Q: What does DFT (r2SCAN) give for Pb6Cu2S7 (space group R-3)?
A: The static permittivity that screens a point charge is 142.9.